Hf2MnGa2 (space group C2/m); r2SCAN with spin–orbit coupling; orbital magnetic moment of manganese with spins along [302]: -0.014 μ_B; m_orb(Mn) for M ∥ b: -0.015 μ_B
MgMnGe (space group P4/nmm); r2SCAN with spin–orbit coupling; orbital magnetic moment of manganese with spins along c: 0.015 μ_B; local orbital moment on Mn for spin quantisation along the a axis: 0.016 μ_B
CdTcF6 (space group R-3); r2SCAN with spin–orbit coupling; orbital magnetic moment of technetium with spins along c: -0.054 μ_B; orbital magnetic moment of fluorine with spins along c: 0.003 μ_B; local orbital moment on Tc for spin quantisation along the a axis: -0.056 μ_B; local orbital moment on F for spin quantisation along the a axis: 0.003 μ_B
BaCaMnS3 (space group Cmcm); r2SCAN with spin–orbit coupling; orbital magnetic moment of manganese with spins along [140]: 0.007 μ_B; orbital moment per Mn atom for M ∥ [1 −0.02 0]: 0.007 μ_B
CrFeNi6 (space group P4/mmm); r2SCAN with spin–orbit coupling; orbital magnetic moment of chromium with spins along c: -0.001 μ_B; orbital magnetic moment of iron with spins along c: 0.048 μ_B; local orbital moment on Cr for spin quantisation along the a axis: -0.005 μ_B; local orbital moment on Fe for spin quantisation along the a axis: 0.048 μ_B
Ba2IrO5 (space group Pnma); r2SCAN with spin–orbit coupling; orbital magnetic moment of iridium with spins along c: -0.032 μ_B; local orbital moment on Ir for spin quantisation along the a axis: -0.026 μ_B
Ni3Rh4Ir2 (space group C2/m); r2SCAN with spin–orbit coupling; orbital moment per Ir atom for M ∥ [−0.29 0 1]: 0.016 μ_B; m_orb(Ir) for M ∥ b: 0.012 μ_B
BiRuO4 (space group C2/c); r2SCAN with spin–orbit coupling; orbital moment per Ru atom for M ∥ [1 0 0.87]: -0.013 μ_B; orbital moment per Ru atom for M ∥ [−0.07 0 1]: -0.017 μ_B
TiVN2 (space group P4/mmm); r2SCAN with spin–orbit coupling; m_orb(V) for M ∥ b: -0.020 μ_B
Mn2Pd9In (space group P4/mmm); r2SCAN with spin–orbit coupling; orbital magnetic moment of manganese with spins along c: 0.014 μ_B; local orbital moment on Mn for spin quantisation along the a axis: 0.014 μ_B
Hf2Ti3Fe2 (space group C2/m); r2SCAN with spin–orbit coupling; orbital moment per Hf atom for M ∥ [1 0 −0.02]: -0.001 μ_B; orbital moment per Fe atom for M ∥ [1 0 −0.02]: 0.020 μ_B; m_orb(Hf) for M ∥ b: -0.005 μ_B; m_orb(Fe) for M ∥ b: 0.022 μ_B
FeCrO2F2 (space group Pmm2); r2SCAN with spin–orbit coupling; local orbital moment on Fe for spin quantisation along the a axis: 0.017 μ_B; orbital moment per Fe atom for M ∥ [0 0.82 1]: 0.015 μ_B; orbital moment per Cr atom for M ∥ [0 0.82 1]: -0.025 μ_B
Sr2EuAsCl3 (space group P4/mmm); r2SCAN with spin–orbit coupling; orbital magnetic moment of europium with spins along c: -0.003 μ_B; local orbital moment on Eu for spin quantisation along the a axis: -0.022 μ_B
FeSi (space group C2/m); r2SCAN with spin–orbit coupling; m_orb(Fe) for M ∥ b: 0.042 μ_B; orbital moment per Fe atom for M ∥ [−0.32 0 1]: 0.039 μ_B
BaMnPF (space group P4/nmm); r2SCAN with spin–orbit coupling; orbital magnetic moment of manganese with spins along c: 0.007 μ_B; local orbital moment on Mn for spin quantisation along the a axis: 0.007 μ_B
FePt2Au (space group R-3m); r2SCAN with spin–orbit coupling; orbital magnetic moment of platinum with spins along c: 0.066 μ_B; local orbital moment on Fe for spin quantisation along the a axis: 0.048 μ_B; local orbital moment on Pt for spin quantisation along the a axis: 0.076 μ_B
V2FeCo (space group P4/mmm); r2SCAN with spin–orbit coupling; orbital magnetic moment of iron with spins along c: 0.033 μ_B; local orbital moment on Fe for spin quantisation along the a axis: 0.034 μ_B
TiAl (space group Pmma); r2SCAN with spin–orbit coupling; orbital magnetic moment of titanium with spins along c: -0.011 μ_B
NbMnAl (space group Imma); r2SCAN with spin–orbit coupling; m_orb(Mn) for M ∥ b: 0.003 μ_B; orbital magnetic moment of manganese with spins along c: 0.005 μ_B
Ti4VCo5 (space group P4/mmm); r2SCAN with spin–orbit coupling; orbital magnetic moment of vanadium with spins along c: 0.005 μ_B
Na2MnHfTe4 (space group P2/m); r2SCAN with spin–orbit coupling; orbital magnetic moment of manganese with spins along [304]: 0.025 μ_B; m_orb(Mn) for M ∥ b: 0.022 μ_B
ThMn2Ge2 (space group I4/mmm); r2SCAN with spin–orbit coupling; orbital magnetic moment of manganese with spins along c: 0.004 μ_B; local orbital moment on Mn for spin quantisation along the a axis: 0.013 μ_B
NaSr3RuO6 (space group R-3c); r2SCAN with spin–orbit coupling; orbital magnetic moment of ruthenium with spins along c: -0.011 μ_B; local orbital moment on Ru for spin quantisation along the a axis: -0.010 μ_B
Y3Co2In (space group P4/mmm); r2SCAN with spin–orbit coupling; orbital magnetic moment of indium with spins along c: -0.003 μ_B; local orbital moment on In for spin quantisation along the a axis: -0.002 μ_B